ScHf2Ir9 (P4/mmm) | rMS-RPBEl | mean density of states in a window of roughly ±0.4 eV centred on EF 0.847 states/eV per atom
Cd5S2SeTe2 (Cm, no. 8) | DFT (PBEsol) | E_f -0.50 eV atom⁻¹
Mg3Zn5O8 (magnesium zinc oxide) (R3m, no. 160) | r2SCAN0 | computed maximum gap around the Fermi energy 3.904 eV | computed electronic gap between occupied and empty levels 3.904 eV
Ag2BiO3 (silver bismuth oxide) (Pnn2, no. 34), Hg(Ag) defect (3-fold site), 1 in 8 | DFT (PBEsol) (remark: doubtful) | average distance from the dopant site to its 3 nearest neighbors 2.194 Å